[r2SCAN+U, of the electrons alone, at long wavelengths] NaMgVO4 [Pnma]: linear birefringence = 0.044, real part of the refractive index = 1.808
[r2SCAN, of the electrons alone, at long wavelengths] perovskite calcium metaplumbate: linear birefringence = 0.045, real part of the refractive index = 2.328
[HSE06, on the structure from r2SCAN, of the electrons alone, at long wavelengths] AgZn(SeO4)2 [C2/m]: linear birefringence = 0.259, real part of the refractive index = 1.937
[HSE06, of the electrons alone, at long wavelengths] Cd1 O6 Sb2 [P-31m]: linear birefringence = 0.148, real part of the refractive index = 1.897
[r2SCANh, of the electrons alone, at long wavelengths] As2 Mo2 O9 [Pbcn]: linear birefringence = 0.311, real part of the refractive index = 2.137
[r2SCANh, of the electrons alone, at long wavelengths] Ruddlesden-Popper Ca3Ti2O7: linear birefringence = 0.033, real part of the refractive index = 2.140 [measured: refractive index = 2.16 (at 589 nm, least principal value)]
[r2SCANh, of the electrons alone, at long wavelengths] Y2HgO4 [Fd-3m]: linear birefringence = 0.000, real part of the refractive index = 2.063
[r2SCAN, of the electrons alone, at long wavelengths] Hg1 Mg2 S3 [Fdd2]: linear birefringence = 0.013, real part of the refractive index = 2.204